Calculated properties

* P6$_3$/mmc Hf(10$\bar{1}$1) on top of P2$_1$/c Ba$_2$TiO$_4$(010), coincidence cell 3: r²SCAN+rVV10 with HSE06 band edges (remark: this method failed a lab check: a barrier's change between two metals on one substrate) electron injection barrier 1.91 eV, hole injection barrier 3.85 eV
* Pm$\bar{3}$m FeNi$_3$(110)/P$\bar{3}$m1 PdTe$_2$(0001) junction: r²SCAN+rVV10 work of separation (WoS) 2.60 J m-2, shortest interfacial contact distance 2.46 Å, contact potential difference (CPD) -0.543 eV